Calculated properties

Compound & System & Method & Remark & Quadrupole coupling C_Q of ⁷¹Ga [MHz] & Field-gradient asymmetry η \\
\hline
melt-quenched amorphous InGaZnO$_4$ (quench rate 270 K/ps) & Ga atom (bonded to 4 O at 1.83 to 1.85 Å), sample 1, generated by quenching, no defect introduced & r²SCAN & such values missed their lab check; a learned potential made the glass & -15.0 & 0.58 \\